First-principles data

| Compound | Symmetry | Functional | Volumetric mass density [g/cm³] | Energy above the lowest-energy combination of other phases [meV per atom] | Cohesive energy [eV per atom] |
|---|---|---|---|---|---|
| InBiTeSe2 | R3m | r²SCAN+rVV10 | 6.97 | 68 | 3.06 |